{"formula": "clean TiN(100)", "case": "reaction Ru(EtCp)2 → C14H17Ru* + H* (by C-H scission, on the surface's metal atoms; Ru(EtCp)2 = bis(ethylcyclopentadienyl)ruthenium) at a full inhibitor layer of phenylphosphonic acid (bound by PhPO3H2 → PC6H6O3* + ½ H2; 4.5 per nm²), simulation cell cross-section 1.78 nm²", "xc": "r2SCAN+rVV10", "remark": "not checked against measurements; from a constrained structure, not a true saddle", "apparent barrier (transition state vs. separated reactants) [eV]": 2.94, "TS energy on the inhibited surface relative to that on the uninhibited surface, each at its best site [eV]": 2.62}
{"formula": "amorphous MoO3 with 4.1 OH per nm² (a model of molybdenum's native oxide)", "case": "tricarbonyl(trimethylenemethane)ruthenium adsorbed on a full inhibitor layer of pyridine (bound by pyridine → C5H4N* + H*; 2.0 per nm²), less one molecule per cell,, 1.46 nm² cell", "xc": "r2SCAN+rVV10", "remark": "one patch of a glass that a learned potential made", "nearest-neighbour distance from the molecule's C to surface H [Å]": 2.32, "z-position of the precursor Ru relative to the top heavy atom of the undisturbed layer [Å]": 1.1, "total Bader charge of the adsorbed molecule [e]": 0.03}
{"formula": "bare W(110) slab", "case": "WF6 adsorbed on a full inhibitor layer of acetic acid (bound by AcOH → C2H3O2* + ½ H2; 7.4 per nm²), simulation cell cross-section 1.48 nm²", "xc": "transition-state theory on optB88-vdW//r2SCAN+rVV10", "remark": "not checked against measurements; the adsorbed precursor is ionized, so this holds only at about one per cell; with estimated vibrations", "Arrhenius activation energy of molecular desorption at 400 °C [eV]": 0.89, "log10 of the molecular desorption rate constant in s⁻¹ at 250 °C": 6.9, "log10 of the molecular desorption rate constant in s⁻¹ at 400 °C": 8.8, "log10 of the molecular desorption rate constant in s⁻¹ at 550 °C": 10.0}
{"formula": "amorphous SiO2 with 4.1 OH per nm²", "case": "reaction [C6H5O]* + MoO2Cl2 → Cl* + [C6H5O]MoO2Cl at a full inhibitor layer of phenol (bound by phenol + OH* → C6H5O* + H2O; 4.1 per nm²), 1.45 nm² cell, gas at 10 Pa", "xc": "transition-state theory on HSE06-D3(BJ)//r2SCAN+rVV10", "remark": "not checked against measurements; one patch of a glass that a learned potential made; the slab has a lower form; with estimated vibrations", "Arrhenius activation energy at 400 °C, relative to the adsorbed state [eV]": 2.28, "log10 of the surface reaction rate constant relative to the adsorbed state, k in s⁻¹, T = 400 °C": -4.7, "log10 of the rate constant of the reverse reaction in s⁻¹ at 400 °C": 3.8, "log10 γ (γ = reaction probability per collision) at 400 °C": -17.6}
{"formula": "bare Cu(111) slab", "case": "reaction [C6H6N]* + Si(NCO)4 → NCO* + [C6H6N]Si(NCO)3 at a full inhibitor layer of aniline (bound by aniline → C6H6N* + ½ H2; 5.4 per nm²), less one molecule per cell,, A = 1.48 nm², P = 10 Pa", "xc": "transition-state theory on r2SCAN+rVV10", "remark": "not checked against measurements; a higher saddle may lie on the way; a lower path may exist; an inhibitor lifts off the surface, over an unknown barrier; an unconfirmed saddle; its electronic state is in doubt; the true top may be higher; with estimated vibrations", "log10 of the net rate per site in s⁻¹ at 150 °C, ignoring competing reactions": -13.8, "log10 of the net rate per site in s⁻¹ at 250 °C, ignoring competing reactions": -11.6, "log10 of the net rate per site in s⁻¹ at 350 °C, ignoring competing reactions": -10.0}
{"formula": "bare Ru(0001) slab", "case": "reaction RuO4 → RuO3* + O* at a full inhibitor layer of 1-octanethiol (bound by OctSH → C8H17S* + ½ H2; 5.7 per nm²), less one molecule per cell,, A = 1.57 nm², P = 10 Pa", "xc": "transition-state theory on optB88-vdW//r2SCAN+rVV10", "remark": "not checked against measurements; from a constrained structure, not a true saddle; its electronic state is in doubt; the reference layer relaxed to a lower form; with estimated vibrations", "log₁₀ of the forward reaction rate per surface site (s⁻¹) at 250 °C, back reaction ignored": 4.3}
{"formula": "Si(100)-(2×1) surface with one NH₂ and one H per dimer and all NH₂ groups aligned on one side of the row", "case": "reaction [C4H9S]* + HfCl4 → Cl* + [C4H9S]HfCl3 at a full inhibitor layer of butanethiol (bound by BuSH + NH2* → C4H9S* + NH3; 3.4 per nm²), A = 1.18 nm², P = 10 Pa", "xc": "transition-state theory on r2SCAN+rVV10", "remark": "not checked against measurements; an unconfirmed saddle; the separated products may be too high; with estimated vibrations", "log10 of the net rate per site in s⁻¹ at 150 °C, ignoring competing reactions": -7.0, "log10 of the net rate per site in s⁻¹ at 250 °C, ignoring competing reactions": -5.7, "log10 of the net rate per site in s⁻¹ at 350 °C, ignoring competing reactions": -4.7}
{"formula": "OH/NH-covered β-Si₃N₄(0001), with 6.0 OH nm⁻² and 6.0 NH nm⁻²", "case": "reaction O-H* + Ru(C6H6)(chd) → O-Ru(chd)(C6H6·H)* (Ru(C6H6)(chd) = (benzene)(1,3-cyclohexadiene)ruthenium), A = 1.50 nm², P = 10 Pa", "xc": "transition-state theory on rev-vdW-DF2//r2SCAN+rVV10", "remark": "this method missed its lab check on sticking probabilities; a lower path may exist; the product can fall back, so it assumes a further step that takes 1 s; the slab has a lower form; with estimated vibrations", "log10 of the net rate per site in s⁻¹ at 150 °C, ignoring competing reactions": -21.3, "log10 of the net rate per site in s⁻¹ at 250 °C, ignoring competing reactions": -20.2, "log10 of the net rate per site in s⁻¹ at 350 °C, ignoring competing reactions": -19.3, "log10 of the net rate per site in s⁻¹ at 450 °C, ignoring competing reactions": -18.7}
{"formula": "bare Mo(110) slab", "case": "reaction MoCl5 → MoCl4* + Cl* at a full inhibitor layer of phenylphosphonic acid (bound by PhPO3H2 → PC6H6O3* + ½ H2; 2.0 per nm²), A = 1.54 nm², P = 10 Pa", "xc": "transition-state theory on rev-vdW-DF2//r2SCAN+rVV10", "remark": "not checked against measurements; each molecule is taken to wait as the bound ion; from a constrained structure, not a true saddle; the adsorbed precursor is ionized, so this holds only at about one per cell; the inhibitors move aside, over an unknown barrier; with estimated vibrations", "Arrhenius activation energy at 400 °C, relative to the adsorbed state [eV]": 1.40, "log10 of the surface reaction rate constant relative to the adsorbed state, k in s⁻¹, T = 400 °C": 1.5}
{"formula": "hydroxylated rutile SnO₂ (110) slab with 4.7 terminal OH/nm² and 4.7 bridging OH/nm²", "case": "MoO2Cl2 adsorbed on a full inhibitor layer of (dimethylamino)trimethylsilane (bound by SiMe3(NMe2) + H* → SiC3H9* + C2H7N; 2.3 per nm²), simulation cell cross-section 1.29 nm²", "xc": "optB88-vdW//r2SCAN+rVV10", "remark": "not checked against measurements; sensitive to the slab's thickness", "non-dissociative adsorption energy (negative if bound) [eV]": -0.41}
{"formula": "amorphous HfO₂ with 6.7 OH/nm²", "case": "reaction O-H* + Hf(OiPr)4 → O-Hf(OiPr)3* + iPrOH (Hf(OiPr)4 = tetraisopropoxohafnium) at a full inhibitor layer of bis(dimethylamino)dimethylsilane (bound by SiMe2(NMe2)2 + H* → SiC4H12N* + C2H7N; 1.7 per nm²), simulation cell cross-section 1.19 nm²", "xc": "optB88-vdW//r2SCAN+rVV10", "remark": "not checked against measurements; a surface atom is drawn up, over an unknown barrier; one patch of a glass that a learned potential made; the top may be a constrained point on the way into the layer", "apparent barrier (transition state vs. separated reactants) [eV]": -0.09, "TS energy on the inhibited surface relative to that on the uninhibited surface, each at its best site [eV]": 2.50}
{"formula": "amorphous Al₂O₃ with 7.2 OH/nm²", "case": "reaction O-H* + WOCl4 → O-WOCl3* + HCl at a full inhibitor layer of (dimethylamino)trimethylsilane (bound by SiMe3(NMe2) + H* → SiC3H9* + C2H7N; 2.7 per nm²), less one molecule per cell,, simulation cell cross-section 1.11 nm²", "xc": "r2SCAN+rVV10", "remark": "not checked against measurements; one patch of a glass that a learned potential made; the slab has a lower form", "apparent barrier (transition state vs. separated reactants) [eV]": -0.80, "surface reaction barrier starting from the adsorbed state [eV]": 0.54, "TS energy on the inhibited surface relative to that on the uninhibited surface, each at its best site [eV]": 0.57, "reaction energy before product desorption, relative to the separated reactants [eV]": -1.43, "reaction energy including product desorption, relative to the separated reactants [eV]": -1.20}
{"formula": "bare Rh(111) slab", "case": "tetrakis(dimethylamido)hafnium adsorbed, simulation cell cross-section 0.99 nm²", "xc": "RPBE//r2SCAN+rVV10", "remark": "not checked against measurements; crowded by its periodic images; its electronic state is in doubt; r2SCAN+rVV10's magnetism here may be an artefact", "non-dissociative adsorption energy (negative if bound) [eV]": 0.33}
{"formula": "amorphous InGaZnO₄ with 6.9 OH/nm²", "case": "tetrakis(ethylmethylamido)hafnium adsorbed, simulation cell cross-section 2.33 nm²", "xc": "optB88-vdW//r2SCAN+rVV10", "remark": "not checked against measurements; includes a rearrangement of the surface; one patch of a glass that a learned potential made; the adsorbed molecule has a nearly broken bond; the slab has a lower form", "non-dissociative adsorption energy (negative if bound) [eV]": -2.73}
{"formula": "hydroxylated (0001) surface of wurtzite ZnO with 5.6 bridging OH groups per nm²", "case": "reaction HfCl4 → HfCl3* + Cl* at a full inhibitor layer of aniline (bound by aniline + OH* → C6H6N* + H2O; 4.9 per nm²), less one molecule per cell,, A = 1.44 nm², P = 10 Pa", "xc": "transition-state theory on rev-vdW-DF2//r2SCAN+rVV10", "remark": "not checked against measurements; a product has no bond to the surface, and might desorb; a surface atom is drawn up, over an unknown barrier; from a constrained structure, not a true saddle; other bonds change too; the polar slab has an unscreened field; the top may be a constrained point on the way into the layer; with estimated vibrations", "log10 of the net rate per site in s⁻¹ at 150 °C, ignoring competing reactions": -10.1, "log10 of the net rate per site in s⁻¹ at 250 °C, ignoring competing reactions": -8.3, "log10 of the net rate per site in s⁻¹ at 350 °C, ignoring competing reactions": -7.1}
{"formula": "bare Co(0001) slab", "case": "reaction MoCl5 → MoCl4* + Cl* at a full inhibitor layer of trimethoxy(propyl)silane (bound by Si(nPr)(OMe)3 → SiC6H15O3* + ½ H2; 1.4 per nm²), less one molecule per cell,, A = 1.47 nm², P = 10 Pa", "xc": "transition-state theory on optB88-vdW//r2SCAN+rVV10", "remark": "not checked against measurements; an unconfirmed saddle; its electronic state is in doubt; other bonds change too; the product can fall back, so it assumes a further step that takes 1 s; with estimated vibrations", "log10 of the net rate per site in s⁻¹ at 250 °C, ignoring competing reactions": 4.1, "log10 of the net rate per site in s⁻¹ at 400 °C, ignoring competing reactions": 3.8, "log10 of the net rate per site in s⁻¹ at 550 °C, ignoring competing reactions": 3.3}